Calculated properties

OFR2 gives LaRh$_2$Si$_2$N (I4/mmm) a mean atomic volume of 15.7 A^3/atom.